Calculated properties

| crystal | symmetry | functional | remark | alloy formation enthalpy from the R3 parent compounds Ga4Al2N3P3 and Ga4Al2N3As3 [meV atom⁻¹] |
|---|---|---|---|---|
| Al2Ga4N3As2P | R3 | MS1 | doubtful: it includes the strain energy of another functional's geometry | 2.878 |